1. monoclinic Nb2La5O12 in C2/m: PBEsol modulus of rigidity (Hill average) 55.30 GPa, VRH Young's modulus 146.9 GPa, Poisson's ratio (Voigt–Reuss–Hill average) 0.329, longitudinal sound speed in the polycrystalline material 5.935 km s⁻¹, aggregate shear-wave velocity VS 2.998 km s⁻¹, θD^el 403.7 K
2. rhombohedral YRbTe2 in R-3m: PBEsol static dielectric constant κ 13.0
3. orthorhombic ordered BeSe0.25S0.75 in Amm2: HSE06 computed energy band gap 3.91 eV
4. rhombohedral perovskite NbKO3: r²SCAN ρ 4.594 g/cm³, mean nearest-neighbour distance 2.065 Å, unit-cell parameter a 5.680 Å, c 6.985 Å, average K-site bond length (6 nearest neighbors) 2.801 Å [measured: NbKO3 (Amm2): density = 4630 kg/m³, or 4.63 g/cm³ (single crystal)]
5. monoclinic Ag3Cu2NaCl6 in C2: PBEsol ρ 4.077 g/cm³, mean nearest-neighbour distance 2.377 Å, unit-cell parameter a 13.06 Å, cell parameter along the b axis 5.618 Å, c 8.131 Å, lattice angle β of the conventional cell 110.4 °
6. trigonal Sn2TaS2Se4 in P3m1: MS-B86bl average DOS within approximately ±0.2 eV of the Fermi level 0.290 states/eV per atom
7. hexagonal AuRb in P-6m2, in the CsAu lattice: DD-r2SCANH computed min. direct gap 3.835 eV
8. orthorhombic Bi2S2Se in Immm: PBEsol (remark: doubtful) electron band mass 0.16 mₑ